Computed values

formula  system  functional  remark  result
isolated neutral W–Tl atom pair  most stable electronic state found, E = 0 for the dissociated atoms  scalar-relativistic Hartree-Fock  not checked against measurements  interatomic potential at 1 Å 343.6 eV; interatomic potential at 1.1 Å 220.5 eV
isolated neutral Sc–Mn atom pair  most stable electronic state found, E = 0 for the dissociated atoms  scalar-relativistic Hartree-Fock  not checked against measurements  interatomic potential at 0.2 Å 9898.4 eV; interatomic potential at 0.25 Å 6153.7 eV; interatomic potential at 0.3 Å 3965.4 eV; interatomic potential at 0.35 Å 2652.6 eV; interatomic potential at 0.4 Å 1849.9 eV; interatomic potential at 0.45 Å 1342.3 eV